{"compound": "AuSbTe", "space_group": "C2/c", "system": "(001) face, top layer Sb, then Au", "method": "r2SCAN+rVV10", "surface energy [J/m2]": 0.7}